compound  symmetry  system  method  remark  interstitial N–vacancy binding energy without zero-point correction (positive = attractive) [eV]  zero-point-corrected vacancy binding energy E_bind of interstitial N (ZPE from r2SCAN, positive when binding is favorable) [eV]
W2C  P-31m, trigonal  one N atom captured by the C monovacancy, lowest in energy of the symmetry-distinct C sites, N–W coordination number 6  r2SCAN+rVV10 on rescaled r2SCAN geometries  not checked against measurements; the lowest interstitial has a host atom off its site, which may take a high barrier to reach; in the undisturbed crystal it would dissolve less, bind to vacancies more strongly and perhaps move faster; includes the vacancy's move to another kind of site  1.13  1.13